First-principles data

B-Ta2O5 (C2/c), Ag on Ta's site
functional: r2SCAN
remark: this charge state isn't settled
Q_Bader(Ag), q = +4: 1.45 e
Q_Bader(Ag), q = 0: 1.65 e
Q_Bader(Ag), q = -2: 1.39 e